Calculated properties

An interstitial Al atom in SrGa₄O₇ (C2/c, no. 15) was studied in r2SCAN (remark: with one Ga atom pushed out of its site), where its volume that one added Al atom takes up equals 10.4 Å³.